Calculated properties

## Ru(0001) + 1/4 ML O (hcp hollows, 2×2), band of the symmetric C-H stretch of CH3 bonded to N (6 modes per cell) at the reacting site after the step Hf(NMe2)4 → Hf(NMe2)3* + NMe2*, supercell cross-section 1.0 nm²
r²SCAN+rVV10 results
remark: such values missed their lab check in r2SCAN+rVV10; the product may have lower forms
intensity-weighted mean harmonic frequency: 2940 cm⁻¹
ν_anh (Morse estimate): 2807 cm⁻¹
harmonic frequency with H replaced by D: 2112 cm⁻¹

## otherwise clean AlAs(110) surface, reaction Cl* + H* → HCl(g) (recombinative desorption) at two top atoms that face each other across a trough (Al-Cl and As-H), slab area 1.36 nm² per cell
r²SCAN+rVV10 results
remark: its k-points omit Γ, so the gap may be too wide
highest occupied level of the slab relative to the vacuum level before the reaction: -5.89 eV
lowest unoccupied orbital energy of the unreacted slab on the vacuum scale: -4.10 eV
energy of the slab's highest occupied state with respect to vacuum after reaction and desorption of any gaseous byproduct: -5.81 eV
post-reaction slab LUMO (vs. vacuum, any volatile product removed): -3.96 eV

## gas-phase reaction Al(CH3CH(CH3)O)(CH3)2 + SiCl(OSiH3)3 → Al(CH3CH(CH3)O)(CH3)Cl + Si(CH3)(OSiH3)3, second reactant: a molecular model of a chloride; surface modeled: silica
ωB97M-V//ωB97X-D3(BJ) results
remark: not checked against measurements; another of the model's groups binds in the highest saddle, which may lie too low
H(TS) − H(separated reactants) at 298 K on the singlet (S = 0) surface: 38.7 kJ mol⁻¹

## the gas-phase insertion SiH2I2 + SiHCl → SiH2ISiHClI
ωB97X-D3(BJ) results
Hirshfeld charge on the less positive Si at the reaction site in the product: 0.19 e
Hirshfeld charge on the more positive Si at the reaction site in the product: 0.20 e

## elemental tantalum in Im-3m, no. 229, random distribution of Hf on the Ta sublattice, N_defects/N_sites = 3.0/100
PBEsol results
DOS at E_F: 1.2 states/(eV atom)

## alpha-Al2O3 in R-3c, Zn on Al's site next to Zn on Al's site, charge -1, spin 1/2, about C1 symmetry, nucleus: Zn with 6 O at 1.93 to 2.16 Å, part of the defect, 1.96 Å from the atom with the most spin
HSE06 results
remark: HSE06, which gave the structure, may spread the hole too far; the isotropic part lacks core polarization
principal component of A(⁶⁷Zn) with the smallest absolute value: -14.6 MHz
zinc-67 hyperfine interaction along the principal axis of intermediate coupling strength: -34.6 MHz
⁶⁷Zn HFC tensor eigenvalue of greatest magnitude: -36.0 MHz

## gaseous MoOCl(OtBu), name: (tert-butoxo)chlorooxomolybdenum
binary-encounter-Bethe (BEB) theory on G0W0 levels//ωB97X-D3(BJ) results
remark: not checked against measurements
σ_max (total electron-impact ionization): 22.7 Å²
electron energy at which the ionization cross section peaks: 78 eV

## indium gallium oxide (amorphous, 3 In per 1 Ga), O atom (bonded to 2 In and 1 Ga; 3.40 Å from the defect) at an O vacancy (charge 0; the missing O was bonded to 2 In and 1 Ga; nearest metals In at 1.6 Å, Ga at 1.6 Å, In at 2.3 Å, In at 3.2 Å and Ga at 3.5 Å)
r2SCAN results
remark: such values missed their lab check; a learned potential made the glass
oxygen-17 quadrupolar coupling C_Q: 4.14 MHz
η (EFG): 0.29

## 4H-carborundum, pair made of a C self-interstitial and a Ti-for-Si substitution, 4H polytype, charge +1, spin 1/2, on the quasi-cubic site of Si, about Cs symmetry, nucleus: C with 1 C at 1.29 Å, 1 Si at 1.78 Å and 1 Ti at 2.07 Å, part of the defect, 1.29 Å from the atom with the most spin
HSE06 results
remark: this charge is never the stable one
smallest-magnitude principal value of the ¹³C hyperfine tensor: 18.5 MHz
intermediate-magnitude principal value of the ¹³C hyperfine tensor: -28.7 MHz
largest-magnitude principal component of the carbon-13 HFC tensor: -30.3 MHz
core spin-polarisation contribution to the ¹³C Fermi contact term: -14.5 MHz

## Br-terminated Si(100)-(2×1), one Br per dimer atom, etch step (*Si)2(*SiBr)SiBr + H(g) → (*Si)(*SiBr)SiHBr + *Si• (H• breaking the Si-Si back bond), 1.18 nm^2 surface supercell
RPBE//r²SCAN+rVV10 results
remark: not checked against measurements
adsorption energy E_ads prior to reaction, with negative values for exothermic adsorption: 0.09 eV
reaction energy from the separated reactants to the product: -0.49 eV

## amorphous In-Ga-Zn-O (In:Ga:Zn = 1:4:1), O atom (bonded to 1 In, 2 Ga and 1 Zn at 1.98 to 2.22 Å), non-defective cell, melt-quench realization 4
r2SCAN results
remark: such values missed their lab check; a learned potential made the glass
oxygen-17 quadrupolar coupling C_Q: 3.29 MHz
η (EFG): 0.67

## germanium in Fd-3m, no. 227, Ge-site Au impurity at the 30-degree Shockley partial dislocation, Burgers vector 1/6⟨112⟩, line along ⟨110⟩, glide plane (111), core structure: glide set, with its core atoms paired along the line, one defect per 16.1 Å of line
HSE06 on r²SCAN geometries results
remark: not checked against measurements; an electronic state is unsure
thermodynamically stable defect charge state at the core, midgap Fermi level: -1 e
equilibrium charge state q in the bulk for E_F = E_VBM + E_g/2: -1 e
Fermi level above the bulk VBM at which the defect in the bulk changes between charge states +1 and 0: 0.11 eV
Fermi level above the bulk VBM at which the defect in the bulk changes between charge states 0 and -1: 0.22 eV
Fermi level above the bulk VBM at which the defect in the bulk changes between charge states -1 and -2: 0.61 eV
Fermi level above the bulk VBM at which the defect in the bulk changes between charge states -2 and -3: 0.77 eV

## CH3O on O-precovered Mo(110) (6.2 O/nm²), cell cross-section 1.12 nm^2
optB88-vdW//rev-vdW-DF2 results
remark: the same calculation in rev-vdW-DF2 missed its lab check on clean surfaces
energy of formation from CH4(g), H2O(g) and H2(g): -0.55 eV
change in adsorption energy relative to the clean surface (positive = weaker binding): 0.09 eV

## the reaction SiH3Cl* → SiH3* + Cl* on Si-terminated tetragonal MoSi2(112) precovered with 9.7 CO per nm², 1.24 nm² cell
harmonic transition-state theory on RPBE//rev-vdW-DF2 results
remark: the surface itself rearranges; the layer rearranges into a lower form than its reference; an adsorbed state may be short-lived; the layer has a lower arrangement that the search missed; counts from the reactant's rearranged layer; the top may be too high, as its layer is in a higher form than the reactant's; may include a further rebuilding of the surface; only an estimate, as no saddle converged; the reactant is unbound in this method, so this means little
decadic logarithm of the forward rate coefficient in s⁻¹ at 200 °C: -17.1
decadic logarithm of the forward rate coefficient in s⁻¹ at 300 °C: -12.2
decadic logarithm of the forward rate coefficient in s⁻¹ at 400 °C: -8.7

## β-Si3N4 in P63/m, B on Si's site next to a vacancy of N, on the N site with 3 Si neighbours at a mean 1.73 Å, net spin 0 μB at charge +2 and 1 μB at charge +1
r2SCAN results
remark: one charge is never the lowest (negative U); the carrier changes its orbital on the way; such barriers missed their lab check, and real ones can be far lower
non-radiative electron-capture barrier by Marcus theory, starting from charge state +2: 0.63 eV
classical hole-capture energy barrier from the crossing of the configuration-coordinate curves, initial charge +1: 0.17 eV
E_b (Marcus), hole capture, q = +1: 0.16 eV

## IrAl in Pm-3m, no. 221, random distribution of Cl on the Ir sublattice, c = 11.8/100 per lattice site, or 24% relative to Ir sites only, static ions, directional average
PBEsol + Kubo-Greenwood results
remark: spin-orbit coupling, which is left out, would probably raise it; the lattice partly rebuilt itself on relaxing; a cell changed shape, which a film might not allow; not fully relaxed
electrical resistivity in the T → 0 limit: 272 μΩ·cm
residual resistivity per unit defect concentration: 23 μΩ cm per % of sites

## cleavage of the Hf–O bond by aqueous F⁻ in the HfF3-OHf(OH)3 cluster model of HfO2, 3 additional explicit water molecules, 1 M etchant, pathway in which the metal first binds the incoming group
r²SCAN-D4/SMD//B3LYP-D4 results
remark: this method missed its lab check; includes the metal's uptake of water; the metal may hold too few waters; forms with a further bridge, which can be much lower, were left out
reactant-complex free energy at 25 °C, referenced to the free reactants: -98.1 kJ mol⁻¹
ΔG of TS1 for Hf-F bond formation at 25 °C with respect to the separate reactants: -74.5 kJ mol⁻¹
ΔG(INT) relative to isolated reactants (bond unbroken, new metal-bound group other than H₂O, T = 25 °C): -160.1 kJ mol⁻¹
relative free energy of TS2 at 25 °C (Hf-O cleavage, separated reactants taken as zero): -92.7 kJ mol⁻¹
Gibbs energy ΔG of the post-reactive complex relative to the reactants at infinite separation (25 °C): -121.3 kJ mol⁻¹

## α-cristobalite SiO2(101) with 4.9 single silanols per nm², O atom (in C10H10O3Sc; bonded to 2 O) of the adsorbed product of the step O-Sc(C5H5)2* + O3 → O-Sc(C5H5)(C5H5O3)* (earlier: ScCp3 binds at O-H and loses Cp as CpH), coverage 0.61 per nm²
r²SCAN+rVV10 results
remark: the product may have lower forms
O-O bond length (min): 1.43 Å
d_max(O–O): 1.47 Å
height h above the top non-H atom of the adsorbate-free slab: 1.2 Å

## MgO in Fm-3m, Au on Mg's site, net spin 1 μB at charge +2 and 2 μB at charge +1
r2SCAN results
remark: the spin is unsure; the carrier changes its orbital on the way; such barriers missed their lab check, and real ones can be far lower
classical barrier for electron capture at charge state +2 (configuration-coordinate diagram): 1.91 eV
E_b (Marcus), hole capture, q = +1: 0.08 eV

## Mo3Al in Pm-3n, dissolved Ta, rich limits set by the pure elements or spontaneous vacancies, ignoring other compounds
optB86b-vdW on r²SCAN geometries results
remark: the same calculation in r2SCAN missed its lab check; this route is in doubt
equilibrium E_a for Mo-vacancy-assisted diffusion from the ground-state site, Mo-rich: 6.60 eV
equilibrium activation energy for diffusion by the Mo vacancy mechanism, relative to its most stable site (Al-rich limit): 6.30 eV

## near-interface Si dangling-bond defect backed by one Si and two O in SiO2 on Si(111), 1.4 Å into the amorphous SiO2 from interface 1, total charge 0, reaction: Si-H + H2O → Si-OH + H2
HISS results
remark: one path at one site in one model; not checked against measurements
energy barrier from the initial state to the transition state: 1.77 eV
back-reaction barrier, E_b,rev: 2.29 eV
ΔE = E_final − E_initial: -0.53 eV

## gallium zinc oxide (amorphous, 5 Ga per 1 Zn), O atom (bonded to 1 Ga and 2 Zn; 3.73 Å from the defect) at an O vacancy with one H 2.0 Å away (charge -1; as H on metal; the missing O was bonded to 3 Ga; the metals nearest to the vacant site are Ga at 1.2 Å, Ga at 1.5 Å, Ga at 2.9 Å, Ga at 3.3 Å and Ga at 3.5 Å)
r2SCAN results
remark: such values missed their lab check; a learned potential made the glass; metals trap two of the electrons; includes a lasting rearrangement of the glass
oxygen-17 quadrupolar coupling C_Q: 4.21 MHz
η (EFG): 0.38

## H loss from adsorbed Si3H8 to give SiH3SiHSiH3* and H* on the Ni/Si termination of NiSi(111) after preadsorption of 6.9 Cl atoms nm⁻², cell cross-section 1.16 nm^2
optB88-vdW//rev-vdW-DF2 results
remark: not checked against measurements; an adsorbed state may be short-lived; the layer rearranges into a higher form than its reference, and a lower one may exist
reaction energy with each species adsorbed separately: 0.02 eV

## bare diamond(100), with symmetric dimers (2×1), C atom (in C5H7O2; bonded to 2 O and 2 C) of reacted acetylacetone (enol) (split into C5H7O2 (on C) and H (on C)), coverage 0.99 per nm²
r²SCAN ΔSCF on r²SCAN+rVV10 geometries results
remark: other products may be lower
C 1s binding energy (referenced to the vacuum level of the adsorbate-free surface, calibrated to one measured line): 293.16 eV
ΔBE(C 1s) vs. the substrate peak: 2.20 eV
C 1s initial-state shift vs. the substrate line: 1.48 eV
relaxation contribution to the C 1s chemical shift with respect to the substrate peak: 0.72 eV

## bare Co(0001), surface Co atom (bonded to 9 Co, and to N of the adsorbate; 0.2 Å above the adsorbate-free surface's top heavy atom; one of 2 alike) beside intact adsorbed benzotriazole, coverage 1.19 per nm²
r²SCAN on r²SCAN+rVV10 geometries results
ground-state Bader charge of Co: 0.15 e
net Bader charge of the core-ionized cobalt atom, core-hole charge included: 0.03 e
ground-state μ_spin(Co): 1.85 μ_B
local spin moment of Co in the presence of the core hole: 0.53 μ_B

## Sb substituting for Hf in free-standing monolayer 1T-HfS2
HSE06 results
remark: not checked against measurements
formation energy when neutral (from solid Sb and hcp Hf): 5.29 eV

## pristine (111) facet of Ag, ordered monolayer of the carboxylic acid C12H25NO2 (R-COOH → RCOO* + ½ H2, R = 11-aminoundecyl)
optB88-vdW on rev-vdW-DF2 geometries results
remark: this kind of calculation missed its lab check
most stable coverage by energy per molecule (among 3.97, 4.63 and 5.56): 5.56 molecules/nm²

## indium gallium oxide (amorphous, 1 In per 5 Ga), H atom (neighbours Ga at 1.61 Å (which has 4 O); nearest O at 2.71 and 2.81 Å) at an O vacancy holding one H (charge 0; as H on metal; the missing O was bonded to 1 In and 2 Ga; nearest metals Ga at 1.9 Å, In at 2.2 Å, Ga at 2.3 Å, Ga at 3.1 Å and Ga at 3.5 Å)
HSE06 on r²SCAN geometries results
remark: not checked against measurements; a learned potential made the glass; this form is never the stable one in HSE06
isotropic part of the ¹H hyperfine tensor: 2.5 MHz
smallest-magnitude principal value of the ¹H hyperfine tensor: 1.7 MHz
principal value of A(¹H) with the second-largest magnitude: 1.8 MHz
¹H hyperfine coupling tensor principal component (largest in magnitude): 4.2 MHz

## wurtzite zinc monoxide in P63mc, no. 186, pair made of a S-for-O substitution and a N-for-O substitution, charge +2, spin 1/2, about C1 symmetry, nucleus: Zn with 3 O at 1.95 to 1.97 Å and 1 N at 2.05 Å, 2.05 Å from the atom with the most spin
HSE06 results
remark: the isotropic part lacks core polarization
⁶⁷Zn isotropic hyperfine interaction A_iso: -9.84 MHz
Zn-67 anisotropic HFCC A_dip (A∥ = A_iso + 2A_dip): 1.12 MHz

## amorphous In-Ga-Zn-O (In:Ga:Zn = 10:1:1), Ga atom (with a share of the trapped electrons; neighbours O at 1.84, 1.86 and 1.94 Å; nearest metal In at 2.76 Å; 1.69 Å from the defect) at an O vacancy (charge 0; the missing O was bonded to 2 In, 1 Ga and 1 Zn; nearest metals In at 1.4 Å, Ga at 1.7 Å, In at 2.5 Å, Zn at 2.6 Å and In at 3.5 Å)
r2SCAN results
remark: such values missed their lab check; a learned potential made the glass
⁷¹Ga C_Q: 18.7 MHz
η (EFG): 0.15

## SiHMe3 adsorbed on bare bixbyite Y2O3(111), molecular adsorbate, areal density 0.52 nm⁻²
HSE06-D3//r²SCAN+rVV10 results
remark: not checked against measurements; at best metastable, as a reacted form is lower in r2SCAN+rVV10
binding energy to the surface (negative if bound): -1.09 eV

## bare Ir(111), ordered monolayer of the carboxylic acid C12H22O2 (R-COOH → RCOO* + ½ H2, R = undec-10-enyl), 5.24 molecules per nm², 1 per cell
r²SCAN+rVV10 on rev-vdW-DF2 geometries results
remark: not checked against measurements
work function of the bare surface: 5.64 eV